Calculated properties

AgAu<sub>2</sub>NbTe<sub>4</sub> (P-42m) was studied in r2SCAN+rVV10, where its net magnetization equals 0.00 μ_B/atom.